## ThPaC₂ (space group R3̄m, rhombohedral)
r²SCAN+rVV10 results
B0: 158 GPa